{"compound": "HNEtMe adsorbed on bare Ru(0001)", "system": "adsorbed as the whole molecule, 0.99 per square nanometre", "method": "r2SCAN+rVV10", "slab deformation energy [eV]": 0.06, "adsorbate deformation energy [eV]": 0.11, "interaction energy of the deformed adsorbate and surface [eV]": -1.80, "adsorption energy contribution from nonlocal vdW correlation [eV]": -0.50}